[r2SCAN+rVV10] bare W(110), surface W atom (bonded to 10 W, and to I of the adsorbate; level with the adsorbate-free surface's top heavy atom; one of 3 alike) beside reacted EtI (split into C2H5 (on W) and I (on W)), coverage 0.88 per nm² (remark: other products may be lower): W-W bond length (min) = 2.69 Å, maximum bond distance r_max(W–W) = 3.20 Å, bond length between surface W and adsorbate I = 2.88 Å